Simulation summary

Task: estimate the r2SCAN+D3(BJ)-ATM result for the (010) surface of YSeO3F [P21/m] (10.5 Å film).
Answer: ionisation energy 6.9 eV